Simulation summary

RPBE//rev-vdW-DF2 predicts that MoO₂Br₂* → MoOBr₂* + O* on Mo(321) (remark: it probably has a faster way to split; further bonds break past the saddle) has an activation barrier from the adsorbed reactant of 0.22 eV and an energy of the transition state relative to the gas-phase reactant of -4.19 eV.
RPBE//rev-vdW-DF2 gives the reaction CHCCHCCHCHO* → CHCCHCCHCO* + H* on Ru(0001) an activation barrier from the adsorbed reactant of 0.09 eV and an energy of the transition state relative to the gas-phase reactant of -4.12 eV.
r2SCAN+rVV10 predicts that initially unpassivated rhodium (100) surface with oxygen adsorbed to an areal density of 7.0 atoms/nm² (1.15 nm² cell) (remark: its electronic state is in doubt) has a mean Bader charge before the modification (surface Rh bonded to 1 O of the added atoms) of -0.04 e, a mean Bader charge after the modification (surface Rh bonded to 1 O of the added atoms) of 0.29 e, a mean length of the intact back bonds to Rh before the modification (surface Rh bonded to 1 O of the added atoms) of 2.650 Å and a mean length of the intact back bonds to Rh after the modification (surface Rh bonded to 1 O of the added atoms) of 2.691 Å.
r2SCAN + transition-state theory with r2SCAN vibrations gives orthorhombic Lu1 Si1 (Cmcm, no. 63) (stoichiometric crystal) (remark: this method missed its lab check on diffusion in compounds; a lower path may exist) a Arrhenius activation energy at 300 °C of the net-transport (not tracer) diffusivity of Si (along b) of 4.90 eV, a log10 of the net-transport (not tracer) diffusivity of Si in cm²/s at 100 °C (along b) of -65.5, a log10 of the net-transport (not tracer) diffusivity of Si in cm²/s at 300 °C (along b) of -42.4, a log10 of the net-transport (not tracer) diffusivity of Si in cm²/s at 400 °C (along b) of -36.0, a prefactor of the net-transport (not tracer) diffusivity of Si (along b) of 5 cm²/s and an activation volume of the net-transport (not tracer) diffusivity of Si (along b) of 0.42 atomic volumes.
rev-vdW-DF2 predicts that the surface reaction Ti(NH₃)F₄_ads → Ti(NH₃)F₃_ads + F_ads on TiN(100), N/Ti termination (remark: this method puts whole depositions too far uphill) has a reaction energy (each species adsorbed separately) of 1.08 eV.
r2SCAN predicts that oxygen vacancy, amorphous InGaZnO₄, 3 K/ps cooling (Fermi level at the conduction band minimum, against ½O2) (remark: a learned potential made the glass; not checked against measurements; some of its traps are shallow in r2SCAN, and may ionise in a larger cell) has a standard deviation over sites of the formation energy (charge 0) of 0.39 eV.
r2SCAN predicts that a Ga atom (neighbours O at 1.78, 1.86, 1.90 and 1.91 Å; nearest metal Ga at 2.76 Å; 4.15 Å from the defect) at an O vacancy (charge +1; the missing O was bonded to 1 Ga and 3 Zn; nearest metals Zn at 1.9 Å, Zn at 1.9 Å, Ga at 2.0 Å, Zn at 2.1 Å and Zn at 3.7 Å) in amorphous gallium zinc oxide with an atomic Ga:Zn ratio of 1:1 (remark: not checked against measurements; a learned potential made the glass; this method's Ga and In couplings were 30 to 70% too small in two measured radicals; the isotropic part lacks core polarization; this form is never the stable one in HSE06) has an isotropic ⁶⁹Ga hyperfine coupling of 146 MHz, a principal ⁶⁹Ga hyperfine value (smallest in size) of 140 MHz, a principal ⁶⁹Ga hyperfine value (middle in size) of 141 MHz and a principal ⁶⁹Ga hyperfine value (largest in size) of 155 MHz.
r2SCAN predicts that the 99 O atoms in non-crystalline In–Ga–Zn oxide with [In]:[Ga]:[Zn] = 1:2:1 (defect-free, quenched sample 3) (remark: not checked against measurements; a learned potential made the glass) has a mean initial-state O 1s binding-energy shift (of the 11 bonded to 2 Ga and 1 Zn, relative to the mean of all) of 0.03 eV, a mean initial-state O 1s binding-energy shift (of the 9 bonded to 3 Ga, relative to the mean of all) of 0.25 eV, a mean initial-state O 1s binding-energy shift (of the 3 bonded to 1 Ga and 2 Zn, relative to the mean of all) of -0.31 eV, a mean initial-state O 1s binding-energy shift (of the 9 bonded to 2 In and 1 Ga, relative to the mean of all) of -0.35 eV, a mean initial-state O 1s binding-energy shift (of the 3 bonded to 2 In and 2 Ga, relative to the mean of all) of 0.03 eV and a mean initial-state O 1s binding-energy shift (of the 5 bonded to 2 In, 1 Ga and 1 Zn, relative to the mean of all) of -0.03 eV.
transition-state theory on optB88-vdW//r2SCAN+rVV10 predicts that the reaction H2 → H* + H* (with one H going to the surface's O) on (2×1) oxygen-covered W(110) surface (½ ML in threefold sites) (1.13 nm² cell, gas at 10 Pa) (remark: r2SCAN+rVV10 missed its lab check on barriers; a lower path may exist; with estimated vibrations) has a log10 of the rate constant of the reaction from the adsorbed state in s⁻¹ (250 °C) of 1.0.
rev-vdW-DF2 predicts that Rh(CH₃C(CH₂)CH₃)(CO)₂ on Al/Rh-terminated RhAl(110) (remark: this method missed its lab check) has a formation energy (against Rh(s), CH4(g), H2O(g) and H2(g)) of 4.45 eV.
RPBE predicts that the Al vacancy on Al/Ti-terminated D022 Al3Ti(112) (ideal cut) (remark: not checked against measurements; its lowest form is Ti vacancy plus Ti on Al's site; uses lower magnetic states in which it wasn't relaxed; this ideal face wouldn't be stable in equilibrium) has an effective formation energy (against the bulk, stoichiometric crystal at 300 °C) of 1.13 eV.
transition-state theory on r2SCAN+rVV10 predicts that bis(2,4-dimethylpentadienyl)ruthenium adsorbed on a full inhibitor layer of acetic acid (bound by AcOH + OH* → C2H3O2* + H2O; 3.4 per nm²) on amorphous SiO₂ with 4.1 OH/nm² (1.45 nm² cell, gas at 10 Pa) (remark: not checked against measurements; one patch of a glass that a learned potential made; the slab has a lower form; with estimated vibrations) has a log10 of the equilibrium fractional coverage by the intact molecule, ignoring reactions (250 °C) of -8.4.